DFT results

[HSE] LiSc(CO3)2 [R-3]: electronic permittivity = 2.88, lowest optical vibration at Γ = 161 cm⁻¹, highest vibration at Γ, with the longitudinal shift = 1631 cm⁻¹
[GGA-PBE] lithium borocarbide [P-6m2]: density = 2.14 g/cm³, energy above competing phases = 6 meV/atom, cohesive energy = 5.62 eV/atom, states at Fermi level = 0.00 per eV per atom
[r²SCAN] Ca2TiReO6 [P21/c]: largest atomic moment = 1.17 μB
[r2SCAN+rVV10] Eu2NO3P [Cmc2_1]: formation energy = -2.53 eV/atom
[r²SCAN] GdGeZn [P6_3/mmc]: shear modulus = 60 GPa, Young's modulus = 145 GPa
[r2SCAN+U] Zn3FeInO6 [R3m]: largest atomic moment = 3.79 μB, magnetisation = 0.00 T, lead of parallel spins over the best other order = -210 meV per magnetic atom
[HSE] KSbSeTe [Pm]: computed least direct gap = 0.71 eV
[r2SCAN+U+rVV10] CaFe2O4Sr [I4/mmm]: formation energy = -2.33 eV/atom